SrCuSi2 [P21/m] / HSE12s / calculated bandgap 0.00 eV
TiNbNi2Zn2 [P-3m1], (10-10) surface, 14.7 Å film / HSE12 / calculated bandgap 0.00 eV
Pb₄SSe₄Sn [C2/m] / DFT (LDA) (remark: doubtful: the gap is so narrow that the bands may be crossed or inverted) / calculated bandgap 0.05 eV
BiInSn₃ [P2₁/m], (010) surface plane, 6.0 Å thin film / MS-PBEl / calculated bandgap 0.00 eV
lithium niobate-type magnesium metatitanate / DFT-PBEsol / calculated bandgap 3.43 eV [expt.: MgTiO3 (geikielite, R-3): band gap = 3.7 eV]
tricopper silicide [Pm3̄m], (111) surface plane, 6.2 Å thin film / DFT-HSE06 / calculated bandgap 0.00 eV
AgBaLaS₃ [P2₁/m] / DFT-HSE06 / calculated bandgap 2.37 eV
AlHfNiPd [P6̄m2], (112̄0) surface plane, 8.3 Å thin film / HISS / calculated bandgap 0.00 eV
hexagonal CsVCl3 [P63/mmc] / PBEsol+DMFT (remark: not the ground state) / calculated bandgap 2.79 eV
ClCuI₂ [P2₁/m] / evGW0@r2SCAN / calculated bandgap 1.40 eV
caesium selenide, (010) thin film, thickness of about 10 Å, with substitution of the outermost Cs by Rb / DFT-HSE06 / calculated bandgap 2.42 eV
Y5Ir2, (001) film, about 7 Å thick, with Ru for the outermost Ir / DFT-HSE06 / calculated bandgap 0.00 eV
lithium ozonide [Imm2], (100) surface plane, 4.1 Å thin film / DFT-PBEsol / calculated bandgap 0.00 eV
Al₂SSeTe [Cc] / HSE12 / calculated bandgap 3.71 eV
AlBa₄GaO₂Sr₂ [I4/mmm] / HISS / calculated bandgap 0.00 eV
MoSi2-type AlAu₂ / HISS / calculated bandgap 0.00 eV [expt.: AlAu2 (phase not stated): band gap = 0 eV (metallic, no gap)]
Ba2Y2Ge2O [I4/mmm], (100) surface, 11.6 Å film / HISS / calculated bandgap 0.00 eV
AuBaNiP [P4/nmm], (101) surface plane, 11.0 Å thin film / DFT-HSE06 / calculated bandgap 0.00 eV
Au₂Se₄SiSr [I222] / DFT-HSE06 / calculated bandgap 1.82 eV
Al₃CuRu₂ [P4/nmm], (100) surface plane, 10.6 Å thin film / DFT-HSE06 / calculated bandgap 0.00 eV
MgO₈Ti₄ [F4̄3m] / DFT-r2SCAN / calculated bandgap 0.00 eV
nickel(II) selenide, (110) thin film, thickness of about 9 Å, with substitution of the outermost Se by S / PBEsol+DMFT / calculated bandgap 0.00 eV
CuK₄RbSb₂ [R3̄m], (101̄0) surface plane, 8.5 Å thin film / DFT-HSE06 / calculated bandgap 0.00 eV
GeSiSrZn₂ [I4mm] / DFT-r2SCAN / calculated bandgap 0.00 eV